Computed values

| crystal | case | method | mean V–O(carbonyl) bond length [Å] | average V–O(oxo) bond length [Å] | mean bond length ⟨V–Ow⟩ [Å] | count of donated hydrogen bonds to outer-sphere water | number of H-bonds accepted from outer-shell waters |
|---|---|---|---|---|---|---|---|
| [VO(C₅H₇O₂)(H₂O)₃]⁺(aq) | octahedral, doublet, ligand bound by 2 carbonyl O; ligand, in any protonation state: acetylacetonate | B3LYP-D4/C-PCM with 12 explicit outer waters | 1.993 | 1.604 | 2.098 | 6 | 3 |